Calculated properties

formula & system & theory & remark & result \\
\hline
reaction Ir(MeCp)* → Ir(cyclo[C(CH2)CHCHCHCH])* + H* on Ir(100) & - & harmonic transition-state theory on RPBE//rev-vdW-DF2 & an adsorbate's ring lies on the surface, and has nearly left its metal; the barrier may be too low, as DFT didn't follow the whole path & 300 °C reverse rate constant per site at unit coverages, log10(k/s⁻¹) 3.7 \\
the reaction HCOOH* → COOH* + H* on Mo(110) precovered with 2.9 (CH3)3CN per nm² & 1.75 nm² cell & harmonic transition-state theory on RPBE//rev-vdW-DF2 & - & 300 °C reverse rate constant per site at unit coverages, log10(k/s⁻¹) 5.4 \\
decomposition of SiH$_{4}$* to SiH$_{3}$* + H* over Ni/Si-terminated NiSi(111) in the presence of preadsorbed atomic chlorine (6.9 atoms/nm²) & cell cross-section 1.16 nm^2 & harmonic transition-state theory on RPBE//rev-vdW-DF2 & the layer rearranges into a higher form than its reference, and a lower one may exist & 300 °C reverse rate constant per site at unit coverages, log10(k/s⁻¹) 8.9 \\
reaction Ru(C2H5)Cp(CO)2* + O* → Ru(C2H5)Cp(CO)* + CO2* on Ru(10-15) & - & harmonic transition-state theory on rev-vdW-DF2 & this method missed its lab check on barriers; an adsorbate's ring lies on the surface, and has nearly left its metal; a lower path, on which other bonds change too, may exist; a much lower path may exist & 300 °C reverse rate constant per site at unit coverages, log10(k/s⁻¹) -13.7 \\
surface reaction Si$_{2}$H$_{6}$(ads) → 2 SiH$_{3}$(ads) on Si-terminated C54-TiSi$_{2}$(111) with 1.7 C$_{6}$H$_{6}$ per nm² coadsorbed & cell cross-section 1.82 nm^2 & harmonic transition-state theory on RPBE//rev-vdW-DF2 & the saddle is mainly another motion than the bond's breaking; further bonds break past the saddle & 300 °C reverse rate constant per site at unit coverages, log10(k/s⁻¹) 8.5; base-10 logarithm of the reaction probability per incident gas molecule at 300 °C, if not blocked by the layer -8.7 \\
decomposition of Si$_{3}$H$_{8}$* to SiH$_{3}$SiH$_{2}$SiH$_{2}$* + H* over silicon-terminated Mo$_{3}$Si(110) with preadsorbed iodine (5.9 atoms/nm²) & cell cross-section 1.35 nm^2 & harmonic transition-state theory on rev-vdW-DF2 & this method missed its lab check on clean surfaces' barriers; the barrier may be far too high, as the top wasn't joined to the reactant; getting through the layer probably has a higher barrier; no saddle, as the path falls straight to the products & 300 °C reverse rate constant per site at unit coverages, log10(k/s⁻¹) 9.6; base-10 logarithm of the reaction probability per incident gas molecule at 300 °C, if not blocked by the layer -9.3 \\
formation of Al(CH$_{3}$)$_{2}$* and Cl* from Al(CH$_{3}$)$_{2}$Cl* on the Al/Ni-terminated NiAl(110) slab with Al preadsorbed at an areal density of 12.8 nm⁻² & cell cross-section 0.94 nm^2 & harmonic transition-state theory on rev-vdW-DF2 & this method missed its lab check on clean surfaces' barriers; an adsorbed state may be short-lived; the surface itself rearranges; further bonds break past the saddle & 300 °C reverse rate constant per site at unit coverages, log10(k/s⁻¹) 10.5 \\
surface step CpRh(cod)* → CpRh(cyclo[CH$_{2}$CH$_{2}$CHCHCH$_{2}$CHCHCH])* + H* on the Rh(211) surface & cod: 1,5-cyclooctadiene & harmonic transition-state theory on RPBE//rev-vdW-DF2 & an adsorbate's ring lies on the surface, and has nearly left its metal & 300 °C reverse rate constant per site at unit coverages, log10(k/s⁻¹) -3.9 \\
reaction Co(iPr-dad)2* → Co(iPr-dad)* + iPr-dad* on Co/Si-terminated CoSi2(110) & iPr-dad: 1,4-diisopropyl-1,4-diazabutadiene & harmonic transition-state theory on RPBE//rev-vdW-DF2 & - & 300 °C reverse rate constant per site at unit coverages, log10(k/s⁻¹) -23.3; log₁₀ of the surface reaction probability per collision from the gas phase at 300 °C -27.0 \\